DFT results

At the r²SCAN level, MgHgSe₂ in R3m shows a theoretical minimum direct band gap of 0.635 eV. At the GFN1-xTB (tight binding) level, nitrogen substituting for carbon (N_C) (site 2 of 3) in 6H-SiC in P6₃mc (N doping level: 16.7%) shows a theoretical largest spacing between adjacent energy levels near the Fermi level of 1.604 eV and a theoretical energy separation between the highest filled and lowest empty states of 0.000 eV. As measured, undoped SiC (6H, P63mc) has a band gap of 2.86 eV (300 K). At the PBE+D3(BJ) level, an atomically thin sheet of Pt₄S₃Se₄Te in Pm (2 ML) (remark: doubtful) shows a work function φ of 4.53 eV. At the BLYP+D3(BJ) level, Na₃AuO in Pm3̄m shows a m_e* of 0.24 m_e. According to HSE06@PBE, a sheet of InGaSe2 in P63mc (2 layers) (remark: doubtful) has a CBM depth below vacuum of 4.08 eV. According to r²SCAN, the (100) face of ZrTiO₄ in I4̄m2 (thickness t = 7.8 Å) has a CBM depth below vacuum of 3.79 eV. At the r²SCAN level, oxygen substituting for nitrogen (O_N) in Zr₃CN₂ in I4/mmm (O doping level: 25%) shows a unit-cell parameter a of 3.268 Å, a c of 13.94 Å, an average nearest-neighbor distance at the 6-coordinate dopant site of 2.343 Å and a relative change in mean atomic volume of -0.033 %. At the GGA-PBEsol level, the (010) face of TiVO₄ in Cmmm (thickness t = 13.0 Å) shows a γ_surf of 0.40 J/m².